Simulation summary

interstitial-type In defect near the boundary of non-crystalline HfO2 on non-crystalline InGaZn4O7, 6.0 Å into the amorphous HfO2 from interface 1, bonded to 6 O at charge +3, bonded to 1 Hf + 3 O at charge +1 / HSE06 (remark: one site in one model; one charge is only metastable; not converged with the cell's size; this method missed its lab check) / (+2/+1) charge transition level above the VBM of amorphous HfO2: 3.22 eV / thermodynamic transition level (+2/+1), energy below the conduction band minimum of amorphous HfO2: 2.33 eV
defect complex V_O + 2 F near the heterointerface of an amorphous HfO2 film on amorphous Al2O3, 0.1 Å into the amorphous Al2O3 from interface 1 / TASK (remark: one site in one model; includes a wider rearrangement of the stack; involves a charge at which the stack's own anions bond to each other; its depth differs with its charge; the same calculation in HSE06 missed its lab check) / (+2/0) charge transition level above the VBM of amorphous HfO2: 0.39 eV